DFT-LDA gives the $\mathrm{P_{Mg}}$ defect in Al$_{2}$MgO$_{4}$ [Cmcm] (with 10% phosphorus) a net magnetic moment of the simulation cell (spin only) of 1 μB and a max. atomic spin moment m$_{s}$ of 0.401 μB.
N12 gives the $\mathrm{P_{O}}$ defect (site 4 of 5) in Bi$_{2}$O$_{10}$Se$_{3}$ [C2/c] (1/20 substitution) a net magnetic moment of the simulation cell (spin only) of 1.002 μB and a max. atomic spin moment m$_{s}$ of 0.385 μB.
r2SCAN meta-GGA gives the neutral $\mathrm{P_{i}}$ defect in P$_{2}$PdRb$_{2}$ [Cmcm] (30 atoms/cell) a net magnetic moment of the simulation cell (spin only) of 1 μB and a max. atomic spin moment m$_{s}$ of 0.224 μB.
r2SCAN+D3(BJ)-ATM gives the $\mathrm{Cl_{Se}}$ defect (site 2 of 5) in AlGa$_{7}$Se$_{5}$Te$_{3}$ [P3m1] (1/15 substitution) (remark: doubtful) a net magnetic moment of the simulation cell (spin only) of 0.250 μB and a max. atomic spin moment m$_{s}$ of 0.024 μB.